DFT results

PET-OMAD-S (machine-learned potential) gives PtTa₂ [I4/mmm, #139] an elastic stiffness constant C44 of 96.64 GPa, a Poisson's ratio from the Hill-averaged bulk and shear moduli of 0.376, a polycrystalline longitudinal elastic wave velocity v_l of 4.158 km s⁻¹, a transverse elastic wave velocity in the polycrystal of 1.856 km s⁻¹ and a Debye temperature derived from elastic moduli of 244.8 K.
DFT-HSE06 gives AcHO₂(100) surface [P2₁/m, #11] (17.3 Å thick film) a calculated E_g^dir of 4.545 eV.
DFT-HSE06 predicts that Cl₆Cs₂MnTl(110) surface [Fm3̄m, #225] (11.2 Å thick film) has a net spin moment of 0.40 Bohr magnetons per atom.
HSE12 gives Ni₆SbTe₂ [I4mm, #107] an average DOS within approximately ±0.2 eV of the Fermi level of 0.314 states/eV per atom.
DFT-HSE06 gives neutral vanadium on the nickel site (site 1 of 3) in Ni₇V [P6̄m2, #187] (24-atom simulation cell) an average DOS within approximately ±0.4 eV of the Fermi level of 0.604 states/eV per atom.
DFT-PBEsol predicts that C₃Nb₂SiV₂ [P3m1, #156] has an elastic stiffness constant C33 of 370.8 GPa, an elastic stiffness constant C44 of 192.5 GPa and a Poisson's ratio from the Hill-averaged bulk and shear moduli of 0.257.
optB88-vdW gives Al₅Ir₄Nb(110) surface [P4/mmm, #123] (4.2 Å thick film) (remark: doubtful: it includes the strain energy of another functional's geometry) a surface energy σ of 2.06 J/m^2.
DFT (LDA) gives As₄Ga₃In₂Sb [I4̄m2, #119] (remark: doubtful: it includes the strain energy of another functional's geometry) a formation energy per atom of -0.21 eV per atom.
DFT (LDA) predicts that AsBi₂Te(101̄0) surface [R3̄m, #166] (6.5 Å thick film) (remark: doubtful) has an average DOS within approximately ±0.2 eV of the Fermi level of 0.459 states/eV per atom.
LDA+U gives Ir substituting for Nb in GdNbO4 [C2/c] (1 in 4) (remark: doubtful) a total magnetic moment per cell of 26.2 μ_B and a maximum local spin moment of 6.855 μ_B.
MACE-MPA-0 (machine-learned potential) predicts that BrCs₂IO₈ [I4̄m2, #119] has a shear modulus (VRH average) of 5.58 GPa, a VRH-averaged elastic modulus E of 14.81 GPa, a largest normal-mode wavenumber at the simulation cell's Brillouin-zone center of 834.8 1/cm, an excess enthalpy over a mechanical mixture of I41/amd CsO₄Br and I41/amd CsO₄I of 3.724 meV per atom, a Poisson's ratio from the Hill-averaged bulk and shear moduli of 0.328 and a polycrystalline longitudinal elastic wave velocity v_l of 2.482 km s⁻¹.
HSE06+D3(BJ) predicts that a sheet of MoVS3Se [Pm] (1 layer) (remark: doubtful: it includes the strain energy of another functional's geometry) has a formation energy per atom of -0.80 eV per atom.
HISS predicts that AlCu₂Pt [I4̄m2, #119] has an average DOS within approximately ±0.2 eV of the Fermi level of 0.245 states/eV per atom and an average Fermi velocity of 10.68 10⁵ m/s.
r2SCAN+SOC gives AlC₂Ta₂Zr₃(112̄0) surface [P3m1, #156] (7.9 Å thick film) a vacuum work function of 3.24 eV.
DFT-PBEsol gives CaCu3S3 [R-3] an average DOS within approximately ±0.4 eV of the Fermi level of 0.622 states/eV per atom.
rMS-RPBEl predicts that SbTi₃ [Pm3̄m, #221] (remark: doubtful: it includes the strain energy of another functional's geometry) has a formation energy per atom of -0.40 eV per atom.
DFT-r2SCAN gives an antimony-on-tellurium substitution in KTe₂Y [R3̄m, #166] (1 of 14 replaced) a substitution energy of 2.55 eV.
DFT-r2SCAN gives AsGa₄In₃P₆ [Cm, #8] an a-axis length of 17.54 Å, a b lattice parameter of 4.005 Å and a unit-cell parameter c of 9.839 Å.
PET-OMat-S (machine-learned potential) gives Br₃INa [P1̄, #2] a volume per atom of 37.9 A^3/atom.
DFT-HSE06 predicts that Au₂Ni(001) surface [C2/m, #12] (13.4 Å thick film) has an average DOS within approximately ±0.2 eV of the Fermi level of 0.264 states/eV per atom, a spin polarization near the Fermi level of -5.67 % and a maximum local spin moment of 0.996 μ_B.
DFT-HSE06 gives S₂Si [Pna2₁, #33] a calculated E_g^dir of 4.343 eV.
LDA (VWN) predicts that TiCu2Ge [P4/mmm] has an average DOS within approximately ±0.4 eV of the Fermi level of 0.591 states/eV per atom.
DFT-r2SCAN predicts that Al₂Sc₂Zn(100) surface [P4/mbm, #127] (6.5 Å thick film) has a calculated energy gap of 0.00 eV.
OFR2 gives a tin-on-gold substitution in purple plague (Al₂Au) [Fm3̄m, #225] (12.5% Sn-doped) an average DOS within approximately ±0.4 eV of the Fermi level of 0.237 states/eV per atom.